Co₇Ga (space group I4/mmm) by DFT (PBEsol) → magnetic moment 1.22 μB/atom
Y₈Pd (space group P6̄2m), (0001) in-plane biaxial strain of -0.8% by MEAM (force field) → volume 30.5 Å³/atom
KNaThCl₆ (space group Cm) by N12-SX → calculated band gap 6.60 eV
HgMn6Te7 (space group I-4m2) by r2SCAN meta-GGA → largest spin moment on one atom 4.485 μB
ordered Mg₀.₅Cd₀.₅Se (space group P3m1) by DFT (PBEsol) → energy relative to the P-6m2 structure -67.79 meV/atom
TiCoPtZn (space group F4̄3m) by r2SCAN meta-GGA (remark: not the ground state) → density of states within about 0.2 eV of the Fermi level 0.334 states/eV per atom, mean Fermi velocity 4.525 10⁵ m/s, spin polarisation near the Fermi level 75.16 %, shear modulus (Hill average) 71.82 GPa, Young's modulus (Hill average) 190.2 GPa, elastic constant C11 229.9 GPa
MgC₂ (magnesium acetylide) (space group P4₂/mnm), (001) in-plane biaxial strain of +1.6% by PET-OMAD-S (machine-learned potential) → volume 12.9 Å³/atom
SrPtGe₃ (space group I4mm), (001) in-plane biaxial strain of -3% by r2SCAN meta-GGA → density of states within about 0.2 eV of the Fermi level 0.278 states/eV per atom, energy relative to the unstrained cell 15.10 meV/atom, mean in-plane stress, positive in tension -4.179 GPa
Cu₂VGaO₄ (space group P6̄m2) by MACE-MPA-0 (machine-learned potential) → shear modulus (Hill average) 46.29 GPa, Young's modulus (Hill average) 124.7 GPa, elastic constant C11 180.9 GPa, elastic constant C12 79.34 GPa, elastic constant C13 99.03 GPa, elastic constant C33 390.1 GPa
Sr₂CoPt₃Si₄ (space group P4̄m2) by r²SCAN+rVV10 → calculated band gap 0.00 eV
Mg₂SnSi₂O₈ (space group C2/m) by G0W0+BSE → refractive index at 589 nm with excitons 1.810
NbInF₃ (space group Pm3̄m) by DFT (PBEsol) (remark: without LO-TO splitting) → highest zone-center phonon 420 cm-1